DFT results

cubic Ag$_{2}$HfMg (Fm$\bar{3}$m) / DFT (LDA) / elastic tensor component C$_{44}$ 67.98 GPa / ν$_{VRH}$ 0.349 / polycrystalline longitudinal elastic wave velocity v$_{l}$ 4.205 km s⁻¹ / aggregate shear-wave velocity V$_{S}$ 2.027 km s⁻¹ / Debye temperature Θ$_{D}$ from the average sound velocity 261.0 K
PdCuZnAl (P4mm) / MS-PBEl / atomic volume 13 Å^3/atom
Sr2AuAs (R-3m) / DFT (PBEsol) / incompressibility 30 GPa
NiCuGa2 (I-4m2) / hybrid DFT (HSE06) / calculated band gap 0.0 eV
monoclinic AlInMgS$_{2}$Se$_{2}$ (C2) / DFT (r2SCAN) / volumetric mass density 3.578 g/cm3 / mean nearest-neighbour distance 2.358 Å / cell parameter a 8.142 Å / lattice parameter b 10.61 Å / c-axis length 5.784 Å / conventional-cell β 133.9 °
Li2AgSn (F-43m) / HISS / electronic density of states near the Fermi level (within about 0.2 eV) 0.231 states/eV per atom / average Fermi velocity 11.81 10⁵ m/s
tetragonal Al$_{4}$AsPSb$_{2}$ (I$\bar{4}$) / PET-MAD-S 1.6 (machine-learned potential) / ΔE$_{f}$ -0.4 eV/atom
orthorhombic In$_{5}$Mg$_{2}$Zr (C222) / r2SCAN+SOC (remark: doubtful: it includes the strain energy of another functional's geometry) / mixing energy relative to MgZr$_{3}$ and MgIn$_{3}$ in the I4/mmm structure -97.51 meV/atom
trigonal AgIn$_{3}$La$_{2}$ (P3m1), pressurized to 6 GPa / MS1 / electronic density of states near the Fermi level (within about 0.2 eV) 0.236 states/eV per atom
tetragonal In$_{5}$P$_{4}$Sb (I$\bar{4}$m2), biaxially strained by -3% in the (001) plane, cell otherwise fixed / hybrid DFT (HSE06) / calculated lowest direct band-gap energy E$_{dir}$ 0.971 eV
trigonal CdHfN$_{2}$ (P3m1) / DFT (r2SCAN) / atomic volume 14 Å^3/atom
In<sub>2</sub>AlGaNSb<sub>3</sub> (Pmm2) / PET-OMat-S (machine-learned potential) / ΔE$_{f}$ 0.1 eV/atom
Sc5Al2N7 (R-3m), +0.5% biaxial strain in the (0001) plane / DFT (r2SCAN) (remark: without LO-TO splitting) / maximum zone-center phonon frequency (no LO-TO splitting) 731 cm-1
monoclinic GaInPoSe$_{2}$ (Cc) / PET-MAD-S 1.6+D3(BJ) (machine-learned potential) / Hill shear modulus 13.73 GPa / E$_{Hill}$ 33.97 GPa / ν$_{VRH}$ 0.237 / polycrystalline longitudinal elastic wave velocity v$_{l}$ 2.604 km s⁻¹ / aggregate shear-wave velocity V$_{S}$ 1.528 km s⁻¹ / Debye temperature Θ$_{D}$ from the average sound velocity 160.3 K
NbZrTa2N4 (Pmm2) / hybrid DFT (HSE06) / calculated band gap 0.0 eV
tetragonal AgCMnSc$_{2}$ (P4/mmm), +1% uniaxial strain parallel to [001] / r2SCAN+rVV10 / electronic density of states near the Fermi level (within about 0.4 eV) 0.478 states/eV per atom / max. atomic spin moment m$_{s}$ 3.139 μB
rhombohedral Cr$_{3}$Hf$_{2}$Mn (R$\bar{3}$m), +3.6% uniaxial strain parallel to [11$\bar{2}$0] / DFT (r2SCAN) / cell parameter a 4.960 Å / c-axis length 12.03 Å / volumetric mass density 10.78 g/cm3 / mean nearest-neighbour distance 2.600 Å / shortest Mn–neighbor distance in the first coordination shell 2.464 Å / maximum first-shell bond length around manganese 2.480 Å
AuInGe2O6 (R3) / DFT (r2SCAN) / atomic volume 11 Å^3/atom
FrCsBaSrF<sub>6</sub> (F-43m) / AM05 / average electron effective mass 0.45 m_0
cubic AlAs (Pa$\bar{3}$) / DFT (r2SCAN) / ΔE$_{f}$ -0.5 eV/atom [measured: AlAs (F-43m): formation enthalpy = -116.32 kJ/mol (298.15 K)]
Ba4BiAsO8 (Cmmm), +1.5% uniaxial strain along [100], other dimensions held / r2SCAN+D3(BJ)+SOC / calculated band gap 1.7 eV
orthorhombic Cu$_{2}$MnSe$_{4}$Si (Fmm2) / OFR2 / net magnetic moment μ 0.0 μB/atom
tetragonal BiCu$_{2}$LaO$_{2}$Se$_{2}$ (P4mm), biaxially strained by +1% in the (100) plane / rMS-RPBEl / atomic volume 18 Å^3/atom
orthorhombic CdSe$_{4}$TeZn$_{4}$ (Imm2) / DFT (r2SCAN) / lowest Γ-point phonon frequency excluding acoustic modes (imaginary reported as negative) 36.18 cm-1 / orientation-averaged phonon thermal conductivity at 300 K 6.035 W/mK / average lattice thermal conductivity of the isotopically pure crystal at 300 K 6.226 W/mK